DFT results

Crystal	Symmetry	System	Method	Remark	Surface energy γ [J m⁻²]
Ba3CdTa2O9	P-3m1	(01-12) surface	r²SCAN	may be polar	1.33
In4Sb3As	P-43m	(210) surface	r²SCAN+rVV10	-	0.70